Simulation summary

compound & system & method & remark & initial-state contribution to the O 1s binding energy shift from the average over O atoms in the defect-free film [eV] & initial-state chemical shift of the O 1s XPS binding energy from the same atom's defect-free value [eV] \\
\hline
a-InGaZnO4 at a low density of 4.75 g/cm³ & O atom (bonded to 1 In, 1 Ga and 1 Zn; 2.42 Å from the defect) at an O vacancy holding two H (charge +2; as one H on metal and a hydroxyl; the missing O was bonded to 2 In, 1 Ga and 1 Zn; nearest metals Zn at 2.0 Å, Ga at 2.1 Å, In at 2.6 Å, In at 2.7 Å and Ga at 3.3 Å) & r2SCAN meta-GGA & not checked against measurements; a learned potential made the glass; without the cell's charged background, about 0.2 eV higher per unit of positive charge; with the core hole its sign may differ & 0.15 & -0.06 \\